{"formula": "Ge(111) with a single hydrogen atom chemisorbed on each first-layer germanium atom", "case": "etch step (*Ge)GeH2Cl + H2O(g) → *GeH + GeH2Cl(OH)(g) (H2O breaking the last Ge-Ge back bond), 1.25 nm² cell", "xc": "r²SCAN+rVV10", "final-state length of the newly formed Ge–H bond [Å]": 1.54}